DFT results

With HSEsol, we obtain for a sheet of Si2Se (space group Cmcm) (3 layers) a computed E_gap of 0.49 eV.
Calculations on a (001)-oriented surface of MnP-type NiSi (slab thickness = 11.0 Å) with DFT (LDA) yield an E_vac − EF of 4.53 eV. In experiments on NiSi (Pnma), the work function is 4.84 eV (approximate value).